Calculated properties

Crystal; Space group; Theory; Formation energy [eV per atom]
HfWN2; No. 187; GGA-PBE; -0.9